{"formula": "low-density a-InGaZnO₄ (ρ = 5.24 g/cm³)", "case": "O atom (bonded to 2 In and 1 Zn; to 2 In, 1 Ga and 1 Zn without the defect; 3.57 Å from the defect) at interstitial H (charge +1; as a hydroxyl; nearest metals Ga at 2.4 Å, Zn at 2.4 Å, In at 3.1 Å, Ga at 3.3 Å and Ga at 3.3 Å)", "xc": "r²SCAN", "remark": "such values missed their lab check; a learned potential made the glass", "¹⁷O C_Q [MHz]": 5.07, "asymmetry parameter of the nuclear quadrupole interaction": 0.13}